Computed values

a-InGaZnO4 (low density, 5.53 g/cc), Ga atom (with a share of the trapped electrons; neighbours O at 1.81, 1.85 and 1.89 Å; nearest metal Zn at 2.59 Å; 1.56 Å from the defect) at an O vacancy (charge 0; the missing O was bonded to 1 In, 1 Ga and 1 Zn; nearest metals Ga at 1.6 Å, In at 1.8 Å, Zn at 1.9 Å, Zn at 3.1 Å and Zn at 3.1 Å) by HSE06 on r²SCAN geometries (remark: such values missed their lab check; a learned potential made the glass; includes a lasting rearrangement of the glass; the sign means little, as η is near 1) -> ⁷¹Ga quadrupolar coupling constant C_Q -15.0 MHz, η_Q 0.88